| formula | symmetry | case | functional | strain-induced change in total energy [meV/atom] | σ_uniaxial (tensile > 0) [GPa] |
|---|---|---|---|---|---|
| monoclinic HfO2 | P21/c | -3.6% uniaxial strain along [100] | PET-MAD-S 1.6 (machine-learned potential) | 10.61 | -7.789 |